With PBEsol, we obtain for a neutral Co-on-Si antisite in LaCoSi [P4/nmm] (24-atom cell) a mean outward shift of the defect site's first shell of neighbours of -0.051 Å and a largest shift of a host atom of 0.093 Å.

Calculations on a neutral Ni vacancy in rutile NiF2 [P42/mnm] (24-atom cell) with PBEsol yield a mean outward shift of the defect site's first shell of neighbours of 0.124 Å and a largest shift of a host atom of 0.150 Å.

With PBE+D3(BJ), we obtain for a neutral In vacancy in InGaS2 [P-6m2] (32-atom cell) a mean outward shift of the defect site's first shell of neighbours of -0.792 Å and a largest shift of a host atom of 1.348 Å.

Calculations on a neutral P vacancy (4-fold site) in copper diphosphide [P21/c] (24-atom cell) with r²SCAN yield a mean outward shift of the defect site's first shell of neighbours of 0.035 Å and a largest shift of a host atom of 0.508 Å.

With PBE+D3(BJ), we obtain for a neutral S vacancy (site 8 of 8) in NbW2MoS8 [P3m1] (36-atom cell) a mean outward shift of the defect site's first shell of neighbours of 0.004 Å and a largest shift of a host atom of 0.093 Å.

Calculations on a neutral P vacancy (next to 1 Al and 3 Ga) in ordered Ga0.5Al0.5P [R3m] (32-atom cell) with r²SCAN yield a mean outward shift of the defect site's first shell of neighbours of -0.117 Å and a largest shift of a host atom of 0.271 Å.

Calculations on a neutral Ti vacancy (next to 8 Al and 4 Co) in Ti2Co3Al3 [P-4m2] (32-atom cell) with PBE yield a mean outward shift of the defect site's first shell of neighbours of -0.063 Å and a largest shift of a host atom of 0.241 Å.

With PBEsol, we obtain for a neutral Cd vacancy in SrCd2As2 [P-3m1] (under +1.2% of biaxial strain in the (0001) plane (on the ordered crystal's own axes), 30-atom cell) a mean outward shift of the defect site's first shell of neighbours of 0.019 Å and a largest shift of a host atom of 0.154 Å.

With PBEsol, we obtain for a neutral Si-on-Rh antisite (11-fold site) in Rh3Si2 [P-3m1] (30-atom cell) a mean outward shift of the defect site's first shell of neighbours of -0.009 Å and a largest shift of a host atom of 0.144 Å.

With PBEsol, we obtain for a neutral Ga-on-Al antisite (next to 10 Al and 2 Ga) in GaAl6 [C2/m] (35-atom cell) a mean outward shift of the defect site's first shell of neighbours of 0.009 Å and a largest shift of a host atom of 0.019 Å.

With PBEsol, we obtain for a neutral Zn vacancy in Cd2HgZnS4 [P3m1] (32-atom cell) a mean outward shift of the defect site's first shell of neighbours of 0.007 Å and a largest shift of a host atom of 0.259 Å.

With PBEsol, we obtain for a neutral O vacancy (5-fold site) in KMnO2 [Pnma] (32-atom cell) a mean outward shift of the defect site's first shell of neighbours of 0.035 Å and a largest shift of a host atom of 0.225 Å.